First-principles data

DFT-r2SCAN run on Cu15TaNb4S20 (R3m), (01-15) surface, another cut (remark: may be polar) finished: specific surface energy = 0.7 J/m2